{"compound": "amorphous Si43Y26Al24B7 oxide", "method": "r2SCAN+rVV10", "remark": "a learned potential made the glass", "volumetric mass density [g/cm³]": 3.313, "Young's modulus (Y) [GPa]": 89.7, "average number of nearest neighbors per cation": 4.70, "average bond length [Å]": 1.905, "formation energy per atom (E_form) [eV per atom]": -3.22}
{"compound": "Ge–Se glass (37 at.% Ge and 63 at.% Se)", "method": "r2SCAN+rVV10", "remark": "a learned potential made the glass", "volumetric mass density [g/cm³]": 4.328, "Young's modulus (Y) [GPa]": 19.2, "mean coordination number": 2.71, "average bond length [Å]": 2.393, "formation energy per atom (E_form) [eV per atom]": -0.192}
{"compound": "Co–Fe–P glass (78 at.% Co, 6 at.% Fe and 16 at.% P)", "method": "DFT-r2SCAN", "remark": "a learned potential made the glass", "volumetric mass density [g/cm³]": 8.191, "mean coordination number": 12.2, "average bond length [Å]": 2.489, "formation energy per atom (E_form) [eV per atom]": -0.0654}
{"compound": "Co–Zr glass (83 at.% Co and 17 at.% Zr)", "method": "DFT-r2SCAN", "remark": "a learned potential made the glass", "volumetric mass density [g/cm³]": 8.392, "mean coordination number": 12.4, "average bond length [Å]": 2.623, "formation energy per atom (E_form) [eV per atom]": -0.0193}
{"compound": "HfAlOx glass (Hf:Al = 95:5)", "method": "r2SCAN+rVV10", "remark": "a learned potential made the glass", "volumetric mass density [g/cm³]": 9.187, "Young's modulus (Y) [GPa]": 157, "average number of nearest neighbors per cation": 6.34, "average bond length [Å]": 2.095, "formation energy per atom (E_form) [eV per atom]": -3.70}
{"compound": "amorphous As24Si11.5Se36.8Te27.7", "method": "a learned potential", "volumetric mass density [g/cm³]": 4.337, "total atomic number density [atoms/nm³]": 30.50, "mean coordination number": 2.499}
{"compound": "Ge–Se–S glass (14 at.% Ge, 58 at.% Se and 28 at.% S)", "method": "r2SCAN+rVV10", "remark": "a learned potential made the glass", "volumetric mass density [g/cm³]": 3.621, "Young's modulus (Y) [GPa]": 11.7, "mean coordination number": 2.28, "average bond length [Å]": 2.299, "formation energy per atom (E_form) [eV per atom]": -0.0425}
{"compound": "amorphous Si89Al11 oxynitride with 80% N", "method": "r2SCAN+rVV10", "remark": "a learned potential made the glass", "volumetric mass density [g/cm³]": 2.951, "Young's modulus (Y) [GPa]": 219, "average number of nearest neighbors per cation": 4.01, "average bond length [Å]": 1.738, "formation energy per atom (E_form) [eV per atom]": -1.43}
{"compound": "lanthanum scandium oxide glass (Sc/(La+Sc) = 0.26)", "method": "r2SCAN+rVV10", "remark": "a learned potential made the glass", "volumetric mass density [g/cm³]": 5.805, "Young's modulus (Y) [GPa]": 89.2, "average number of nearest neighbors per cation": 6.22, "average bond length [Å]": 2.376, "formation energy per atom (E_form) [eV per atom]": -3.69}
{"compound": "amorphous Zr50La27Hf23 oxide", "method": "r2SCAN+rVV10", "remark": "a learned potential made the glass", "volumetric mass density [g/cm³]": 6.627, "Young's modulus (Y) [GPa]": 125, "average number of nearest neighbors per cation": 6.70, "average bond length [Å]": 2.241, "formation energy per atom (E_form) [eV per atom]": -3.73}
{"compound": "amorphous Si88K12 oxide", "method": "r2SCAN+rVV10", "remark": "a learned potential made the glass", "volumetric mass density [g/cm³]": 2.216, "Young's modulus (Y) [GPa]": 56.1, "average number of nearest neighbors per cation": 4.36, "average bond length [Å]": 1.884, "formation energy per atom (E_form) [eV per atom]": -2.94}
{"compound": "As–Te–Se–S glass (5 at.% As, 40 at.% Te, 5 at.% Se and 50 at.% S)", "method": "r2SCAN+rVV10", "remark": "a learned potential made the glass", "volumetric mass density [g/cm³]": 4.083, "Young's modulus (Y) [GPa]": 14.3, "mean coordination number": 2.14, "average bond length [Å]": 2.430, "formation energy per atom (E_form) [eV per atom]": 0.111}
{"compound": "Si-B-O-N glass (cation ratio Si:B = 55:45, N/(N+O) = 0.1)", "method": "r2SCAN+rVV10", "remark": "a learned potential made the glass", "volumetric mass density [g/cm³]": 2.097, "Young's modulus (Y) [GPa]": 50.5, "average number of nearest neighbors per cation": 3.51, "average bond length [Å]": 1.537, "formation energy per atom (E_form) [eV per atom]": -2.56}
{"compound": "titanium-calcium glass (70 at.% Ti and 30 at.% Ca)", "method": "DFT-r2SCAN", "remark": "a learned potential made the glass", "volumetric mass density [g/cm³]": 3.116, "mean coordination number": 11.9, "average bond length [Å]": 3.184, "formation energy per atom (E_form) [eV per atom]": 0.228}
{"compound": "amorphous Ge15P10Se40Te35", "method": "r2SCAN+rVV10", "remark": "a learned potential made the glass", "volumetric mass density [g/cm³]": 4.640, "Young's modulus (Y) [GPa]": 16.6, "mean coordination number": 2.45, "average bond length [Å]": 2.490, "formation energy per atom (E_form) [eV per atom]": -0.0206}
{"compound": "Zr0.61Nb0.39Ox glass", "method": "r2SCAN+rVV10", "remark": "a learned potential made the glass", "volumetric mass density [g/cm³]": 5.200, "Young's modulus (Y) [GPa]": 118, "average number of nearest neighbors per cation": 6.27, "average bond length [Å]": 2.081, "formation energy per atom (E_form) [eV per atom]": -3.33}